crystal & symmetry & system & functional & calculated Kane energy of the transition across the least direct gap [eV] \\
\hline
SnCsSbTe3 & #11 & gap: G0W0, wavelength: 589, thickness: 500 & r2SCAN+rVV10 & 0.94 \\
Y2TiWO8 & C2 & gap: HSE06, wavelength: 589, thickness: 500 & r2SCAN & 0.01 \\
Zn2MgTe3 & #9 & gap: HSE06, wavelength: 365, thickness: 500 & r2SCAN & 13.16 \\